Calculations on PdCu2Al [F-43m, No. 216] with vdW-DF-cx yield a density of states within about 0.2 eV of the Fermi level of 0.315 states/eV per atom and a mean Fermi velocity of 10.80 10⁵ m/s. Calculations on the SnGe2SeTe2(010) surface [Cm, No. 8] (6.3 Å slab) with HSE06 yield a computed smallest direct gap of 0.875 eV. With r²SCAN, we obtain for a freestanding sheet of VSnSe4 [C2/m, No. 12] (1 monolayer) a density of states within about 0.2 eV of the Fermi level of 0.330 states/eV per atom, a spin polarisation near the Fermi level of 68.63 % and a largest spin moment on one atom of 1.365 μB. Calculations on V7Fe6 [R-3m, No. 166] with PBEsol+DMFT yield a largest lasting moment of a d shell in the paramagnet of 0.468 μB, a largest instantaneous moment of a d shell of 1.925 μB and a mass enhancement of the quasiparticles of 1.493. With PBEsol, we obtain for Co2Cu3AgAl4 [Amm2] a volume of 13.4 Å³ per atom. Calculations on Ga incorporated on the Al sublattice (GaAl) (site 2 of 3) in FeAl6 [Cmcm, No. 63] (1-in-24 replacement) with PET-OMat-S (machine-learned potential) yield a substitution energy of 0.16 eV. Calculations on the (100) surface of TiRh5 [Cmmm] (7.6 Å film) with PET-OMAD-S (machine-learned potential) yield a surface energy of 2.54 J/m². Calculations on a neutral K interstitial (K_i) in KNa2SbCl6 [R3, No. 146] (30-site supercell, all Δμ = 0 relative to the elemental phases) with PBEsol yield a defect formation energy of -0.44 eV.